We ran PBE on TiTaRuCu in P4mm, #99 and found that its resistivity times mean free path, ρλ (in the basal plane) is 16.68 10⁻¹⁶ Ω m² and its resistivity times mean free path, ρλ (along c) is 33.28 10⁻¹⁶ Ω m².